Calculated properties

With r2SCAN ΔSCF on HSE06+D3(BJ) geometries, we obtain for a Se atom (bonded to 3 W at 2.49 to 2.50 Å; 3.5 Å from the defect's centre; 1.4 Å into the monolayer WSe2 from the other interface) at a Se vacancy (charge 0; 1.6 Å into the monolayer WSe2 from the interface) in a stack of amorphous HfO2 on single-layer WSe2 (remark: atoms' shifts narrowly missed their lab check; one small model of the interface) a Se 3d binding energy shift with respect to the same atom without the defect of -0.09 eV.